DFT results

Calculations on TiNiRhGa [I-4m2, #119] with r2SCAN yield a shear modulus of elasticity of 71.8 GPa, a Young's modulus of 192 GPa, a Poisson ratio of 0.34, a mass density of 8.73 g cm⁻³, a bulk modulus B of 199 GPa and a universal anisotropy index A^U of 1.9.
Calculations on SrIn2Ga [Amm2, #38] with r2SCAN yield a V/N of 26.6 Å3/atom.
Calculations on Sr2RhTaO6 [I4/m, #87] with r2SCAN yield a mass density of 7.37 g cm⁻³.
With r2SCAN, we obtain for V2Zn3 [I4/mmm, #139] an imaginary dielectric function ε2 (interband only) at 0.5 eV of 30, an imaginary dielectric function ε2 (interband only) at 0.75 eV of 30, an imaginary dielectric function ε2 (interband only) at 1 eV of 22, an imaginary dielectric function ε2 (interband only) at 1.25 eV of 16, an imaginary dielectric function ε2 (interband only) at 1.5 eV of 19 and an imaginary dielectric function ε2 (interband only) at 2 eV of 26.